Computed values

Calculations on the reaction Ru(cymene)(C6H7)* + H2 → Ru(C6H7)(H2)* + cymene (with the co-reactant's H-H bond parted) on Cu2O(100) with 5.6 bridging OH per nm² (a model of copper's native oxide), carrying the product of Ru(cymene)(chd) → C16H21Ru* + H* (by C-H scission, and then H2O leaves to the gas, taking the surface's OH with it) (supercell area 1.43 nm², p_gas = 10 Pa) with transition-state theory on HSE06-D3(BJ)//r2SCAN+rVV10 (remark: not checked against measurements; a lower path may exist; crowded by its periodic images; from a constrained structure, not a true saddle; the precursor's own reaction is doubtful; with estimated vibrations) yield a base-10 logarithm of the per-site net rate in s⁻¹ at 150 °C, assuming no competing reactions of -15.7, a base-10 logarithm of the per-site net rate in s⁻¹ at 250 °C, assuming no competing reactions of -11.9, a base-10 logarithm of the per-site net rate in s⁻¹ at 350 °C, assuming no competing reactions of -9.4 and a base-10 logarithm of the per-site net rate in s⁻¹ at 450 °C, assuming no competing reactions of -7.5. With transition-state theory on rev-vdW-DF2//r2SCAN+rVV10, we obtain for the reaction [C6H5O3P]H* + Ru(EtCp)2 → [C6H5O3P]Ru(EtCp)* + EtCpH (Ru(EtCp)2 = bis(ethylcyclopentadienyl)ruthenium) at a full inhibitor layer of phenylphosphonic acid (bound by PhPO3H2 + OH* → PC6H6O3* + H2O; 3.4 per nm²) on a-SiO2 with an OH site density of 4.1 sites/nm² (supercell area 1.45 nm², p_gas = 10 Pa) (remark: not checked against measurements; from a constrained structure, not a true saddle; one patch of a glass that a learned potential made; the slab has a lower form; with estimated vibrations) a base-10 logarithm of the per-site net rate in s⁻¹ at 150 °C, assuming no competing reactions of -25.0, a base-10 logarithm of the per-site net rate in s⁻¹ at 250 °C, assuming no competing reactions of -20.9 and a base-10 logarithm of the per-site net rate in s⁻¹ at 350 °C, assuming no competing reactions of -18.0. Calculations on the reaction O-H* + Si(nPr)(OMe)3 → O-Si(nPr)(OMe)2* + MeOH (Si(nPr)(OMe)3 = trimethoxy(propyl)silane) on amorphous WO3 with 4.1 OH/nm² (model of the native oxide on W) (supercell area 1.46 nm², p_gas = 10 Pa) with transition-state theory on optB88-vdW//r2SCAN+rVV10 (remark: r2SCAN+rVV10 missed its lab check on sticking probabilities; a higher saddle may lie on the way; an approximate top, which may be no true saddle; one patch of a glass that a learned potential made; with estimated vibrations) yield a base-10 logarithm of the per-site net rate in s⁻¹ at 150 °C, assuming no competing reactions of 1.6, a base-10 logarithm of the per-site net rate in s⁻¹ at 250 °C, assuming no competing reactions of 0.6, a base-10 logarithm of the per-site net rate in s⁻¹ at 350 °C, assuming no competing reactions of -0.2 and a base-10 logarithm of the per-site net rate in s⁻¹ at 450 °C, assuming no competing reactions of -0.8. Calculations on the reaction Hf(NMe2)4 → C8H23HfN4* + H* (by C-H scission; Hf(NMe2)4 = tetrakis(dimethylamido)hafnium) at a full inhibitor layer of CF3C2H4SH (bound by CF3C2H4SH → C3H4SF3* + ½ H2; 6.1 per nm²) on bare (110) face of tungsten (supercell area 1.48 nm², p_gas = 10 Pa) with transition-state theory on optB88-vdW//r2SCAN+rVV10 (remark: not checked against measurements; from a constrained structure, not a true saddle; the final products' energy is unknown; with estimated vibrations) yield a base-10 logarithm of the per-site net rate in s⁻¹ at 150 °C, assuming no competing reactions of -94.4, a base-10 logarithm of the per-site net rate in s⁻¹ at 250 °C, assuming no competing reactions of -77.7 and a base-10 logarithm of the per-site net rate in s⁻¹ at 350 °C, assuming no competing reactions of -66.2. With transition-state theory on r2SCAN+rVV10, we obtain for the reaction MoO2Br* + H2 → MoHOBr(OH)* on TiN(111) with 1 ML of O in the next N positions and H on 1/3 of the O, holding the O-MoO2Br* left by O-H* + MoO2Br2 → O-MoO2Br* + HBr (supercell area 0.93 nm², p_gas = 10 Pa) (remark: not checked against measurements; a higher saddle may lie on the way; other bonds change too; the product can fall back, so it assumes a further step that takes 1 s; the reference surface relaxed to a lower form) a base-10 logarithm of the per-site net rate in s⁻¹ at 150 °C, assuming no competing reactions of -13.7, a base-10 logarithm of the per-site net rate in s⁻¹ at 250 °C, assuming no competing reactions of -13.1, a base-10 logarithm of the per-site net rate in s⁻¹ at 350 °C, assuming no competing reactions of -12.7 and a base-10 logarithm of the per-site net rate in s⁻¹ at 450 °C, assuming no competing reactions of -12.4. Calculations on the reaction Ru(acac)3 → C15H20O6Ru* + H* (by C-H scission; Ru(acac)3 = tris(acetylacetonato)ruthenium) at a full inhibitor layer of butanethiol (bound by BuSH → C4H9S* + ½ H2; 5.7 per nm²) on bare (0001) face of ruthenium (supercell area 1.57 nm², p_gas = 10 Pa) with transition-state theory on rev-vdW-DF2//r2SCAN+rVV10 (remark: not checked against measurements; a surface atom is drawn up, over an unknown barrier; from a constrained structure, not a true saddle; the final products' energy is unknown; with estimated vibrations) yield a base-10 logarithm of the per-site net rate in s⁻¹ at 150 °C, assuming no competing reactions of -48.3, a base-10 logarithm of the per-site net rate in s⁻¹ at 250 °C, assuming no competing reactions of -40.4 and a base-10 logarithm of the per-site net rate in s⁻¹ at 350 °C, assuming no competing reactions of -35.0. Calculations on the reaction MoO2Cl2 → MoO2Cl* + Cl* at a full inhibitor layer of aniline (bound by aniline → C6H6N* + ½ H2; 3.9 per nm²), less one molecule per cell, on (2×1)-O/Mo(110) with 1/2 ML of O at 3-fold sites (supercell area 1.82 nm², p_gas = 10 Pa) with transition-state theory on rev-vdW-DF2//r2SCAN+rVV10 (remark: not checked against measurements; a higher saddle may lie on the way; the inhibitors move aside, over an unknown barrier; the product can fall back, so it assumes a further step that takes 1 s; with estimated vibrations) yield a base-10 logarithm of the per-site net rate in s⁻¹ at 250 °C, assuming no competing reactions of -5.5, a base-10 logarithm of the per-site net rate in s⁻¹ at 400 °C, assuming no competing reactions of -6.6 and a base-10 logarithm of the per-site net rate in s⁻¹ at 550 °C, assuming no competing reactions of -8.1. With transition-state theory on HSE06-D3(BJ)//r2SCAN+rVV10, we obtain for the reaction Mo(CO)2(NO)* + H2 → Mo(CO)(NO)(H2)* + CO on β-Si3N4(0001) with 6.0 OH and 6.0 NH per nm², carrying the product of O-H* + Mo(MeCp)(CO)2(NO) → O-Mo(CO)2(NO)* + MeCpH (supercell area 1.50 nm², p_gas = 10 Pa) (remark: not checked against measurements; a higher saddle may lie on the way; the precursor's own reaction is doubtful; the saddle may be that of another motion; the slab has a lower form) a base-10 logarithm of the per-site net rate in s⁻¹ at 150 °C, assuming no competing reactions of -8.3, a base-10 logarithm of the per-site net rate in s⁻¹ at 250 °C, assuming no competing reactions of -5.9, a base-10 logarithm of the per-site net rate in s⁻¹ at 350 °C, assuming no competing reactions of -4.3 and a base-10 logarithm of the per-site net rate in s⁻¹ at 450 °C, assuming no competing reactions of -3.2. With transition-state theory on r2SCAN+rVV10, we obtain for the reaction Hf(NMe2)4 → HfC8H24N4(H)* (in which the surface's O-H bond parts, with what it took from the surface in brackets; Hf(NMe2)4 = tetrakis(dimethylamido)hafnium) at a full inhibitor layer of 1,2-ethanedithiol (bound by ethanedithiol + OH* → C2H5S2* + H2O; 3.3 per nm²), less one molecule per cell, on a-HfO2 with an OH site density of 6.7 sites/nm² (supercell area 1.19 nm², p_gas = 10 Pa) (remark: not checked against measurements; from a constrained structure, not a true saddle; one patch of a glass that a learned potential made; the product can fall back, so it assumes a further step that takes 1 s; with estimated vibrations) a base-10 logarithm of the per-site net rate in s⁻¹ at 150 °C, assuming no competing reactions of -2.2, a base-10 logarithm of the per-site net rate in s⁻¹ at 250 °C, assuming no competing reactions of -5.7 and a base-10 logarithm of the per-site net rate in s⁻¹ at 350 °C, assuming no competing reactions of -8.2. With transition-state theory on HSE06-D3(BJ)//r2SCAN+rVV10, we obtain for the reaction O-[C3H9Si]* + Ru(EtCp)2 → O-Ru(EtCp)* + [C3H9Si]EtCp (Ru(EtCp)2 = bis(ethylcyclopentadienyl)ruthenium) at a full inhibitor layer of (dimethylamino)trimethylsilane (bound by SiMe3(NMe2) + H* → SiC3H9* + C2H7N; 2.8 per nm²) on wz-CoO(0001) with 5.7 bridging OH nm⁻², as a model of the native oxide on cobalt (supercell area 1.40 nm², p_gas = 10 Pa) (remark: not checked against measurements; from a constrained structure, not a true saddle; the final products' energy is unknown; with estimated vibrations) a base-10 logarithm of the per-site net rate in s⁻¹ at 150 °C, assuming no competing reactions of -72.8, a base-10 logarithm of the per-site net rate in s⁻¹ at 250 °C, assuming no competing reactions of -59.1 and a base-10 logarithm of the per-site net rate in s⁻¹ at 350 °C, assuming no competing reactions of -49.8. Calculations on the reaction [C6H6N]H* + Hf(NMe2)4 → [C6H6N]Hf(NMe2)3* + HNMe2 (Hf(NMe2)4 = tetrakis(dimethylamido)hafnium) at a full inhibitor layer of aniline (bound by aniline → aniline*; 0.9 per nm²) on Al2O3 (amorphous, 7.2 surface F per nm²) (supercell area 1.11 nm², p_gas = 10 Pa) with transition-state theory on ωB97M-V//r2SCAN+rVV10 (remark: not checked against measurements; an unconfirmed saddle; one patch of a glass that a learned potential made; the slab has a lower form; with estimated vibrations) yield a base-10 logarithm of the per-site net rate in s⁻¹ at 150 °C, assuming no competing reactions of 2.9, a base-10 logarithm of the per-site net rate in s⁻¹ at 250 °C, assuming no competing reactions of 3.9 and a base-10 logarithm of the per-site net rate in s⁻¹ at 350 °C, assuming no competing reactions of 2.9. With transition-state theory on rev-vdW-DF2//r2SCAN+rVV10, we obtain for the reaction [C4H9S]* + SiH2(NEt2)2 → NEt2* + [C4H9S]SiH2(NEt2) (SiH2(NEt2)2 = bis(diethylamino)silane) at a full inhibitor layer of butanethiol (bound by BuSH → C4H9S* + ½ H2; 6.1 per nm²), less one molecule per cell, on bare Cu(111) (1.48 nm² cell, gas at 10 Pa) (remark: not checked against measurements; from a constrained structure, not a true saddle; the final products' energy is unknown; with estimated vibrations) a base-10 logarithm of the per-site net rate in s⁻¹ at 150 °C, assuming no competing reactions of -43.2, a base-10 logarithm of the per-site net rate in s⁻¹ at 250 °C, assuming no competing reactions of -35.5 and a base-10 logarithm of the per-site net rate in s⁻¹ at 350 °C, assuming no competing reactions of -30.2. Calculations on the reaction Hf(NMe2)4 → Hf(NMe2)3* + NMe2* (Hf(NMe2)4 = tetrakis(dimethylamido)hafnium) at a full inhibitor layer of bis(dimethylamino)dimethylsilane (bound by SiMe2(NMe2)2 + H* → SiC4H12N* + C2H7N; 2.0 per nm²), less one molecule per cell, on a-MoO3 surface (4.1 OH nm⁻²) representing the native oxide of molybdenum (supercell area 1.46 nm², p_gas = 10 Pa) with transition-state theory on optB88-vdW//r2SCAN+rVV10 (remark: not checked against measurements; from a constrained structure, not a true saddle; in the adsorbed product the ligand only bridges to the surface; its electronic state is in doubt; no saddle was found; one patch of a glass that a learned potential made; the product can fall back, so it assumes a further step that takes 1 s; with estimated vibrations) yield a base-10 logarithm of the per-site net rate in s⁻¹ at 150 °C, assuming no competing reactions of -2.5, a base-10 logarithm of the per-site net rate in s⁻¹ at 250 °C, assuming no competing reactions of -1.9 and a base-10 logarithm of the per-site net rate in s⁻¹ at 350 °C, assuming no competing reactions of -1.9. Calculations on the reaction GeCl4 → GeCl3* + Cl* on H-terminated Si0.5Ge0.5(100)-(2×1) (one H per dimer atom) (supercell area 1.22 nm², p_gas = 10 Pa) with transition-state theory on rev-vdW-DF2//r2SCAN+rVV10 (remark: this method missed its lab check on sticking probabilities; one random arrangement of the alloy; other bonds change too; with estimated vibrations) yield a base-10 logarithm of the per-site net rate in s⁻¹ at 150 °C, assuming no competing reactions of -12.8, a base-10 logarithm of the per-site net rate in s⁻¹ at 250 °C, assuming no competing reactions of -10.3, a base-10 logarithm of the per-site net rate in s⁻¹ at 350 °C, assuming no competing reactions of -8.5 and a base-10 logarithm of the per-site net rate in s⁻¹ at 450 °C, assuming no competing reactions of -7.9. Calculations on the reaction Ru(EtCp)2 → Ru(EtCp)* + EtCp* (Ru(EtCp)2 = bis(ethylcyclopentadienyl)ruthenium) at a full inhibitor layer of butanethiol (bound by BuSH → C4H9S* + ½ H2; 7.0 per nm²) on bare (111) face of rhodium (supercell area 0.99 nm², p_gas = 10 Pa) with transition-state theory on r2SCAN+rVV10 (remark: not checked against measurements; a surface atom is drawn up, over an unknown barrier; from a constrained structure, not a true saddle; r2SCAN+rVV10's magnetism here may be an artefact; the final products' energy is unknown; the top may be a constrained point on the way into the layer; with estimated vibrations) yield a base-10 logarithm of the per-site net rate in s⁻¹ at 150 °C, assuming no competing reactions of -54.6, a base-10 logarithm of the per-site net rate in s⁻¹ at 250 °C, assuming no competing reactions of -44.4 and a base-10 logarithm of the per-site net rate in s⁻¹ at 350 °C, assuming no competing reactions of -37.5. With transition-state theory on rev-vdW-DF2//r2SCAN+rVV10, we obtain for the reaction [C4H10O3P]* + HfCl4 → Cl* + [C4H10O3P]HfCl3* at a full inhibitor layer of butylphosphonic acid (bound by BuPO3H2 → PC4H10O3* + ½ H2; 5.4 per nm²), less one molecule per cell, on bare Co(0001) (1.47 nm² cell, gas at 10 Pa) (remark: not checked against measurements; from a constrained structure, not a true saddle; the product can fall back, so it assumes a further step that takes 1 s; the top may be a constrained point on the way into the layer; with estimated vibrations) a base-10 logarithm of the per-site net rate in s⁻¹ at 150 °C, assuming no competing reactions of -6.0, a base-10 logarithm of the per-site net rate in s⁻¹ at 250 °C, assuming no competing reactions of -5.1 and a base-10 logarithm of the per-site net rate in s⁻¹ at 350 °C, assuming no competing reactions of -5.8. With transition-state theory on rev-vdW-DF2//r2SCAN+rVV10, we obtain for the reaction HfCl4 → HfCl3* + Cl* at a full inhibitor layer of (dimethylamino)trimethylsilane (bound by SiMe3(NMe2) → SiC5H14N* + ½ H2; 2.0 per nm²), less one molecule per cell, on pristine tetragonal W2N(001) adopting the β-Mo2N structure (supercell area 1.46 nm², p_gas = 10 Pa) (remark: not checked against measurements; its electronic state is in doubt; the product can fall back, so it assumes a further step that takes 1 s; the slab has a lower form; with estimated vibrations) a base-10 logarithm of the per-site net rate in s⁻¹ at 150 °C, assuming no competing reactions of -3.1, a base-10 logarithm of the per-site net rate in s⁻¹ at 250 °C, assuming no competing reactions of -2.3 and a base-10 logarithm of the per-site net rate in s⁻¹ at 350 °C, assuming no competing reactions of -1.8.